First-principles data

B-Ta2O5 [C2/c, #15], W-for-Ta substitution (W_{Ta}), under the most favourable growth conditions for the dopant, Δμ_W = 0 eV and Δμ_Ta = -2.79 eV relative to the elemental phases
functional: r²SCAN with HSE06 band edges
remark: not checked against measurements
E_form at the VBM (q = +1): -2.94 eV
E_form at the VBM (q = 0): 0.70 eV
E_form at the VBM (q = -1): 4.73 eV
E_form at the VBM (q = -2): 8.97 eV
E_form at the VBM (q = -3): 13.52 eV
formation energy with the Fermi level at midgap: -0.56 eV